Calculated properties

HSE06 hybrid DFT gives a Ti dopant on a Hf site paired with a C dopant on an O site in ordered Hf0.5Zr0.5O2 (Pc) (polar orthorhombic phase, Hf and Zr in alternate (001) planes, charge -1, spin 1/2, on the O site with 2 Hf and 1 Zr at a mean 2.11 Å, about C1 symmetry, nucleus: Zr with 6 O at 2.03 to 2.32 Å and 1 C at 2.27 Å, 2.27 Å from the atom with the most spin) (remark: hardly checked against measurements for such a metal; this charge is never the stable one; the isotropic part lacks core polarization) a ⁹¹Zr anisotropic hyperfine coupling constant b (A∥ = a + 2b) of -1.85 MHz.
DD-PBE0 on HSE06 geometries predicts that a Cl dopant on an O site paired with an Al dopant on a Zr site in monoclinic zirconia (charge -1, spin 1/2, on the O site with 3 Zr at a mean 2.09 Å, about C1 symmetry, nucleus: Zr with 7 O at 2.07 to 2.27 Å, 3.19 Å from the atom with the most spin) (remark: hardly checked against measurements for such a metal; the orbital term is left out, and may be large; the isotropic part lacks core polarization) has a ⁹¹Zr anisotropic hyperfine coupling constant b (A∥ = a + 2b) of -7.04 MHz.
PBEsol on HSE06 geometries predicts that an O vacancy defect paired with an Al dopant on a Si site in zircon (ZrSiO4) (charge +2, spin 1/2, about C1 symmetry, nucleus: Zr with 8 O at 2.10 to 2.28 Å, 2.24 Å from the atom with the most spin) (remark: the isotropic part lacks core polarization) has a ⁹¹Zr anisotropic hyperfine coupling constant b (A∥ = a + 2b) of 0.27 MHz.
r2SCAN on HSE06 geometries gives La on Hf's site next to Zr on Hf's site in monoclinic HfO2 (P21/c) (charge +1, spin 1, about C1 symmetry, nucleus: Zr with 7 O at 2.05 to 2.20 Å, part of the defect, 2.05 Å from the atom with the most spin) (remark: the isotropic part lacks core polarization; in a test radical the isotropic part was over 25% off the all-electron value) a ⁹¹Zr anisotropic hyperfine coupling constant b (A∥ = a + 2b) of -0.28 MHz.
PBEsol on HSE06 geometries gives a Zr dopant on an Al site paired with a Si dopant on an Al site in wurtzite aluminum nitride (charge +1, spin 1/2, about C1 symmetry, nucleus: Zr with 5 N at 2.03 to 2.73 Å, part of the defect and with the most spin) (remark: hardly checked against measurements for such a metal; the orbital term is left out, and may be large; the isotropic part lacks core polarization) a ⁹¹Zr anisotropic hyperfine coupling constant b (A∥ = a + 2b) of 16.8 MHz.